First-principles data

Within HISS, an O-vacancy–2H complex near the interface of an orthorhombic Hf0.5Zr0.5O2(100) layer on amorphous SiO2 (in o-Hf0.5Zr0.5O2, 5.9 Å away from interface 1) (remark: one site in one model; the same calculation in HSE06 missed its lab check) is found to have a transition level above valence band of orthorhombic Hf0.5Zr0.5O2 (+2/0) of 4.04 eV, a transition level above valence band of orthorhombic Hf0.5Zr0.5O2 (0/-1) of 5.64 eV and a transition level above valence band of orthorhombic Hf0.5Zr0.5O2 (-3/-4) of 6.38 eV.
Within HISS, a single oxygen vacancy near the interface between (100)-oriented orthorhombic Hf0.5Zr0.5O2 and the amorphous Al2O3 beneath it (at a depth of 0.0 Å in amorphous Al2O3 from interface 1) (remark: one site in one model; a lower structure may be missing; the same calculation in HSE06 missed its lab check) is found to have a transition level above valence band of orthorhombic Hf0.5Zr0.5O2 (+2/+1) of 4.88 eV.